Simulation summary

Task: estimate the r2SCAN meta-GGA result for an O atom (bonded to 2 Ga and 1 Zn; 3.81 Å from the defect) at an O vacancy (charge +2; the missing O was bonded to 1 In, 1 Ga and 1 Zn; nearest metals In at 2.5 Å, Zn at 2.7 Å, Ga at 2.8 Å, Zn at 3.0 Å and In at 3.1 Å) in amorphous InGaZnO4 with a low mass density of 5.24 g cm⁻³ (remark: not checked against measurements; a learned potential made the glass; without the cell's charged background, about 0.2 eV higher per unit of positive charge; with the core hole its sign may differ).
Answer: ΔEB(O 1s, initial state) with respect to the pristine-film O average 0.44 eV and initial-state O 1s core-level binding energy shift relative to the same atom in the defect-free structure 0.02 eV

Q: What does r2SCAN meta-GGA give for an O atom (bonded to 3 Zn; 2.57 Å from the defect) at interstitial H (charge -1; as a hydroxyl; nearest metals Zn at 2.4 Å, Zn at 2.4 Å, In at 2.6 Å, Zn at 2.7 Å and Zn at 2.7 Å) in amorphous In-Ga-Zn oxide (In:Ga:Zn = 1:3:6) (remark: not checked against measurements; a learned potential made the glass; metals trap two of the electrons, and in HSE06 such forms are almost never as stable as charge +1; without the cell's charged background, about 0.2 eV higher per unit of positive charge; with the core hole its sign may differ)?
A: The ΔEB(O 1s, initial state) with respect to the pristine-film O average is -0.62 eV and the initial-state O 1s core-level binding energy shift relative to the same atom in the defect-free structure is -0.33 eV.

Task: estimate the r2SCAN meta-GGA result for an O atom (bonded to 2 In, 1 Ga and 1 Zn; 3.19 Å from the defect) at an O vacancy (charge +2; the missing O was bonded to 2 In and 2 Zn; nearest metals Zn at 2.2 Å, Zn at 2.4 Å, In at 2.5 Å, In at 2.7 Å and Ga at 2.9 Å) in amorphous In-Ga-Zn oxide (In:Ga:Zn = 2:1:1) (remark: not checked against measurements; a learned potential made the glass; includes a lasting rearrangement of the glass; without the cell's charged background, about 0.2 eV higher per unit of positive charge; with the core hole its sign may differ).
Answer: ΔEB(O 1s, initial state) with respect to the pristine-film O average 0.37 eV and initial-state O 1s core-level binding energy shift relative to the same atom in the defect-free structure 0.22 eV

Task: estimate the r2SCAN meta-GGA result for an O atom (bonded to 2 In, 1 Ga and 1 Zn; 2.93 Å from the defect) at an O vacancy (charge 0; the missing O was bonded to 1 In, 1 Ga and 2 Zn; nearest metals In at 1.4 Å, Zn at 1.8 Å, Zn at 2.6 Å, Ga at 3.0 Å and Ga at 3.6 Å) in amorphous In-Ga-Zn-O (In:Ga:Zn = 3:1:2) (remark: not checked against measurements; a learned potential made the glass; with the core hole its sign may differ).
Answer: ΔEB(O 1s, initial state) with respect to the pristine-film O average 0.25 eV and initial-state O 1s core-level binding energy shift relative to the same atom in the defect-free structure 0.01 eV